Simulation summary

When Ga2NiRhSr (I-4m2) is calculated with DFT-PBEsol, the density of states within about 0.4 eV of the Fermi level is 0.448 states/eV per atom.

We ran HSEsol on GaMn (R-3m) and found that its density of states within about 0.4 eV of the Fermi level is 0.407 states/eV per atom, its spin polarisation near the Fermi level is -56.13 % and its largest spin moment on one atom is 3.745 μB.